Simulation summary

formula & system & functional & remark & result \\
\hline
model 3 of the SiO₂/Si(001) interface & Si atom (bonded to 3 Si at 2.31 to 2.38 Å; 0.0 Å from the defect's centre; 0.7 Å into the Si from the interface) at a Si dangling bond (backed by three Si, a centre of the Pb family) (charge -1; 0.7 Å into the Si from the interface) in a stack & HSE06 ΔSCF & atoms' shifts narrowly missed their lab check; one small model of the interface; the frozen core made Si's shifts 12% too large in test molecules & core-level Si 2p binding-energy shift (relative to the same atom without the defect) -1.55 eV \\
the gas-phase reaction AlH3(NEtMe2) + NH3 → AlH2(NH2)(NEtMe2) + H2 & - & transition-state theory on CCSD(T)//PBE0-D3(BJ) & not checked against measurements; the barrier from the reactants' complex may be much higher & log10 of the rate per molecule in s⁻¹ under 100 Pa of the co-reactant (200 °C) -6.6; log10 of the rate per molecule in s⁻¹ under 100 Pa of the co-reactant (300 °C) -5.0; log10 of the rate per molecule in s⁻¹ under 100 Pa of the co-reactant (400 °C) -3.9 \\